{"formula": "VN", "sg": "P-6m2, No. 187", "case": "vacancy-mediated ruthenium diffusion, substitutional on the V site, paired with a V vacancy, chemical potentials limited by the elemental phases or spontaneous vacancy formation, competing compounds neglected", "xc": "optB86b-vdW on r2SCAN geometries", "remark": "the same calculation in r2SCAN missed its lab check; diffusion in real samples may be far faster", "V-rich activation energy for diffusion via equilibrium vacancies [eV]": 7.13, "N-rich activation energy for diffusion via equilibrium vacancies [eV]": 4.39}